Computed values

F-doped silicon oxide (SiOF) with 7 at.% F (amorphous Si₃₆F₈O₆₈ model), one NH3 molecule, at one cell's bottleneck, in a ring of 10 Si and 10 O atoms, centred 2.28 Å from the nearest atom of the undisturbed glass, closest contact H to O 2.07 Å / transition-state theory on r²SCAN+rVV10 (remark: not checked against measurements; the glass is a bond-switching model; may hold only below about 10^5 Pa; uncertain by an order of magnitude or more; a real film may be far more permeable) / log10 of the permeability in mol/(m s Pa) (that cell's, dilute gas, 25 °C): -18.2